DFT results

At the DFT-r2SCAN level, Rb2Sc4O7 (space group P-31m) shows a bulk modulus of 108 GPa.

At the DFT-HSE06 level, Cu2MnSnTeSe3 (space group Cm) shows a calculated least direct gap of 0.83 eV and a calculated band gap with spin-orbit coupling of 0.79 eV.